formula  method  remark  adsorption free energy in the harmonic approximation at 200 °C and 10 Pa [eV]  adsorption free energy in the harmonic approximation at 300 °C and 10 Pa [eV]  adsorption free energy in the harmonic approximation at 400 °C and 10 Pa [eV]
cyclo[C(CH2CH3)CH2CH2CH2CH2CH] adsorbed on Ru(10-11)  r2SCAN+rVV10//rev-vdW-DF2  the same calculation in rev-vdW-DF2 missed its lab check on binding energies  -0.72  -0.43  -0.15
cyclo[C(CH2CH3)CH2CH2CHCHCH] adsorbed on Mo(111)  optB88-vdW//rev-vdW-DF2  the same calculation in rev-vdW-DF2 missed its lab check on binding energies  -1.12  -0.82  -0.53
PH<sub>3</sub> surface species on tetragonal MoSi<sub>2</sub>(110) with Mo and Si in the outermost layer  rev-vdW-DF2  this method missed its lab check on binding energies  -0.39  -0.17  0.05